Calculated properties

1. wurtzite AlN in P63mc, Mg on Al's site next to S on N's site, charge +1, spin 1/2, about Cs symmetry, nucleus: Al with 4 N at 1.87 to 1.90 Å, 4.63 Å from the atom with the most spin, mean of 2 alike: hybrid DFT (HSE06) (remark: the isotropic part lacks core polarization) smallest-magnitude principal component of A(²⁷Al) 0.62 MHz, intermediate-magnitude principal component of A(²⁷Al) -2.70 MHz, aluminum-27 A-tensor principal value with the largest magnitude -2.73 MHz
2. α-aluminium oxide in R-3c, rhombohedral, Ca replacing Al neighboring Cl replacing O (Ca_Al–Cl_O), charge +1, spin 1/2, about C1 symmetry, nucleus: Al with 6 O at 1.80 to 2.04 Å, 2.01 Å from the atom with the most spin: hybrid DFT (HSE06) (remark: the isotropic part lacks core polarization) smallest-magnitude principal component of A(²⁷Al) -12.4 MHz, intermediate-magnitude principal component of A(²⁷Al) -13.7 MHz, aluminum-27 A-tensor principal value with the largest magnitude -14.8 MHz